DFT results

r2SCAN predicts that the Hf-Fe-Ru compound Hf3FeRu2 (P4/mmm) has a Hf–Fe nearest-neighbor distance of 2.74 angstrom and a Hf–Ru nearest-neighbor distance of 2.78 angstrom.

r2SCAN predicts that the Y-Au-Ga-Al compound YAu4GaAl2 (R-3m) has a worst-axis resistivity scaling figure of merit ρ_0 × λ of 38.8 ×10⁻¹⁶ Ω m².